Computed values

Formula & System & Method & Remark & A_iso(¹⁷O) [MHz] & ¹⁷O hyperfine tensor eigenvalue closest to zero [MHz] & Intermediate-magnitude principal component of the oxygen-17 hyperfine interaction [MHz] & Principal ¹⁷O hyperfine coupling constant of largest magnitude [MHz] \\
\hline
amorphous InGaZnO₄ & O atom (neighbours Ga at 1.85 Å (which has 4 O), Ga at 1.90 Å (4 O), In at 2.20 Å (4 O); 2.97 Å from the defect) at an O vacancy (charge +1; the missing O was bonded to 1 In and 3 Zn; nearest metals Zn at 1.9 Å, Zn at 2.0 Å, In at 2.2 Å, Zn at 2.4 Å and Ga at 3.4 Å) & LAK on r2SCAN geometries & not checked against measurements; a learned potential made the glass; it may ionize in a larger cell; this form is never the stable one in HSE06 & -110 & -100 & -100 & -130 \\